Calculated properties

a-InGaZnO4 at a low density of 4.75 g/cm³, O atom (bonded to 1 In, 1 Ga and 1 Zn at 1.86 to 2.21 Å), no defects, quench #6; LAK on r2SCAN geometries (remark: such values missed their lab check; a learned potential made the glass); electric quadrupole coupling constant C_Q of the O-17 nucleus 3.55 MHz